DFT results

cubic Cs$_{2}$RbAsCl$_{6}$ in Fm$\bar{3}$m; r2SCAN+rVV10; mean electron mass 0.79 m_e
trigonal RbMgRhCl$_{6}$ in P312; r2SCAN+rVV10; mean electron mass 9.60 m_e
monoclinic Li$_{2}$Ti$_{6}$O$_{13}$ in C2/m; r2SCAN; mean electron mass 9.80 m_e
Bi2AuF12 in P-1; r2SCAN+rVV10; mean electron mass 0.99 m_e
orthorhombic LiZn$_{2}$F$_{5}$ in Cmcm; r2SCAN; mean electron mass 0.55 m_e
C10H20N4O3 in P-1; r2SCAN+rVV10; mean electron mass 1.30 m_e
rhombohedral Ra$_{2}$CuO$_{2}$Cl in R$\bar{3}$m; r2SCAN+rVV10; mean electron mass 0.59 m_e
rhombohedral ZnSiF$_{6}$ in R$\bar{3}$; r2SCAN; mean electron mass 0.58 m_e
KNa2AsS4 in I-42m; r2SCAN+rVV10; mean electron mass 0.76 m_e
monoclinic C$_{13}$H$_{12}$F$_{3}$NO$_{2}$ in P2$_{1}$; r2SCAN+rVV10; mean electron mass 3.80 m_e
orthorhombic Sr$_{2}$GeS$_{4}$ in Ama2; r2SCAN+rVV10; mean electron mass 0.60 m_e
Mg10Si3O14(OH)4 in Pnnm; r2SCAN; mean electron mass 0.41 m_e
triclinic RbPH in P1; r2SCAN+rVV10; mean electron mass 0.54 m_e
orthorhombic ordered Cs$_{0.5}$K$_{0.5}$C in Pnma; r2SCAN; mean electron mass 1.40 m_e
orthorhombic CaAl$_{4}$S$_{7}$ in Pmn2$_{1}$; r2SCAN; mean electron mass 0.82 m_e
tetragonal CuGa$_{3}$As$_{2}$Te$_{2}$ in P$\bar{4}$m2; r2SCAN+rVV10; mean electron mass 0.10 m_e
orthorhombic Eu$_{5}$(BO$_{3}$)$_{3}$F in Pnma; r2SCAN; mean electron mass 0.68 m_e
Cs3Ce2ScTe6 in C2/m; r2SCAN+rVV10; mean electron mass 1.80 m_e
tetragonal Na$_{3}$CuO$_{3}$ in P4$_{2}$/mnm; r2SCAN; mean electron mass 6.90 m_e
C8H6AgN3 in P21/c; r2SCAN+rVV10; mean electron mass 1.90 m_e
monoclinic CsHgBr$_{3}$ in C2/c; r2SCAN+rVV10; mean electron mass 0.49 m_e
Cu1 In1 P2 Sr1 in C2/m; r2SCAN; mean electron mass 0.40 m_e
tetragonal MgZnGeO$_{4}$ in P4$_{1}$22; r2SCAN; mean electron mass 0.32 m_e
monoclinic RbMgZnCl$_{5}$ in C2/c; r2SCAN+rVV10; mean electron mass 0.43 m_e